r2SCAN+rVV10 with HSE06 band edges predicts that Nd2O3 (0001)/GaAs (111)B (remark: 4f levels left out) has a valence offset (film less substrate) of -2.21 eV and a conduction offset (film less substrate) of 1.76 eV. r2SCAN+rVV10 predicts that a Rh (111) coating on tetragonal zirconia-structured HfO2 (101) (remark: this method failed a lab check: a work of adhesion's change between two substrates) has a work of separation of 1.54 J/m², a work of adhesion (at most twice the metal's surface energy) of 1.54 J/m² and a contact angle of 115 degrees. r2SCAN+rVV10 gives Ag (100) on top of RbF (100) a shortest distance across of 2.90 Å and an interface dipole of 1.68 eV. r2SCAN+rVV10 gives BaGeO3 (001) on top of SrBi2O4 (100) a work of separation of 0.395 J/m², a shortest distance across of 2.75 Å and an interface dipole of 0.00370 eV. r2SCAN+rVV10 predicts that Dy (10-11) on top of CaO (100) (remark: this method failed a lab check: work of separation) has a work of separation of 1.16 J/m². r2SCAN+rVV10 gives SrNb2O6 (011) on top of BaZnOS (001), lattice match 2 a work of separation of 0.681 J/m², a shortest distance across of 2.62 Å and an interface dipole of -0.362 eV. DFT-r2SCAN gives Mo on CdS(10-10) an interface energy of 0.858 J/m². HSE06 + spin-orbit coupling predicts that In0.1875Al0.375Ga0.4375As/GaAs0.5625Sb0.4375 on GaAs(001) has an electron barrier from the first layer into the second of -0.00660 eV, a hole barrier from the first layer into the second of -0.728 eV, a calculated first layer's gap of 1.60 eV and a calculated second layer's gap of 0.866 eV. r2SCAN+rVV10 predicts that AlSb (110) on top of Mg2PN3 (100) has a work of separation of 0.681 J/m², a shortest distance across of 1.93 Å and an interface dipole of 2.44 eV. r2SCAN+rVV10 predicts that TaS2 (0001) on top of RbPrSe2 (0001) (remark: this method failed a lab check: work of separation) has a work of separation of 0.475 J/m². r2SCAN+rVV10 predicts that Ca4P2O (001) on top of trigonal SiO2 (01-11) has a shortest distance across of 2.10 Å. r2SCAN+rVV10 predicts that Fm-3m Ir(110) on R-3m CdCl2(0001) has a shortest distance across of 2.58 Å and an interface dipole of 0.913 eV. r2SCAN+rVV10 with HSE06 band edges gives a bilayer with HfS2 on top of PbI2 an electron barrier from the lower sheet into the upper of -0.618 eV. DFT-r2SCAN gives Sr3Ru/a-ZrO2 (remark: a learned potential made the glass) a work function of the parted electrode of 2.61 eV. r2SCAN+rVV10 gives MgF2 (110) on top of CdTe (110) a work of separation of 0.545 J/m², a shortest distance across of 2.39 Å and an interface dipole of 0.400 eV. r2SCAN+rVV10 predicts that Sr2Ge (100) on top of FeAs2 (010) has a work of separation of 1.40 J/m², a shortest distance across of 2.61 Å and an interface dipole of -2.72 eV.